DFT results

Within HSE06 with independent particles, zircon (ZrSiO₄) (wavelength: 589) is found to have an α_HSE06(589 nm) of 0 per μm, a HSE06 high-frequency dielectric constant in the independent-particle approximation of 3.48 and a HSE06 Abbe number of 52.2. Experimentally, it has an electronic permittivity of 3.84 (zircon, above 10^12 Hz).